Computed values

AlAuS2 (P42/m, #84) by r2SCAN+D3(BJ) => ΔHf -0.8 eV/atom